r2SCAN+rVV10 gives Hf(NO3)4 adsorbed on a full inhibitor layer of butanethiol (bound by BuSH → C4H9S* + ½ H2; 6.1 per nm²), less one molecule per cell, on bare copper(111) (slab cell with a surface area of 1.48 nm²) (remark: not checked against measurements; the adsorbed precursor is ionized, so this holds only at about one per cell) a molecular adsorption energy (negative if bound) of -0.98 eV.
transition-state theory on HSE06-D3(BJ)//r2SCAN+rVV10 gives the reaction O-H* + MoO2Cl2 → O-MoO2Cl* + HCl at a full inhibitor layer of trimethoxy(propyl)silane (bound by Si(nPr)(OMe)3 + H* → SiC5H13O2* + CH4O; 2.5 per nm²), less one molecule per cell, on amorphous HfO₂ surface with an OH density of 6.7 nm⁻² (1.19 nm² periodic slab, gas held at 10 Pa) (remark: not checked against measurements; an unconfirmed saddle; one patch of a glass that a learned potential made; the separated products may be too high; with estimated vibrations) a log10 of the net rate per site in s⁻¹, ignoring competing reactions (250 °C) of 4.2, a log10 of the net rate per site in s⁻¹, ignoring competing reactions (400 °C) of 4.2 and a log10 of the net rate per site in s⁻¹, ignoring competing reactions (550 °C) of 4.1.
CCSD(T)//ωB97X-D3(BJ) predicts that the gas-phase dissociative ionization e⁻ + SO2Cl → SO2⁺ + Cl + 2 e⁻ (remark: not checked against measurements) has a thermochemical threshold energy at 0 K of 12.64 eV.
r2SCAN+rVV10 predicts that niobium substituted for lithium at the 180° domain wall on the (112̄0) plane of LiTaO₃ (space group R3c) (wall of Y type, charge +4, defect at (0.25, 0.25, 0.25) in the non-polar parent phase's rhombohedral cell, coverage of one defect per 81 Å² of wall) (remark: not checked against measurements; the periodic cell distorts the wall's potential step; uncorrected for its images' field, which can attract the wall) has a binding energy to the wall (positive if they attract) of 0.046 eV and a size of its energy difference between the two domains of 0.000 eV.